{"compound": "β-Si3N4(0001) with 6.0 NH2 and 6.0 NH per nm²", "system": "reaction Si-N-H* + WF6 → Si-N-WF5* + HF (next cycle's ligand exchange; following N-H* + SiCl4 → N-SiCl3* + HCl and then N-SiCl3* + NH3 → N-SiCl2(NH2)* + HCl and then N-SiCl2(NH2)* + NH3 → N-SiCl(NH2)2* + HCl and then N-SiCl(NH2)2* + NH3 → N-Si(NH2)3* + HCl; the grafted Si is bonded to one NH of the surface), 1.50 nm² cell", "method": "r2SCAN+rVV10", "length of the new W-N bond in the product [Å]": 1.98}